We ran GGA-PBEsol on Mg3 S1 Se2 (Immm) and found that its theoretical band gap E_g is 2.0 eV.